First-principles data

DFT (r2SCAN) gives Ba4AgZn3 (Pmm2, no. 25) a resistivity–mean free path product along the worst axis of 44.7 ×10⁻¹⁶ Ω m².
DFT (r2SCAN) gives Ca2ZrIr4Ge3 (P-4m2, no. 115) a resistivity–mean free path product along the worst axis of 49.8 ×10⁻¹⁶ Ω m².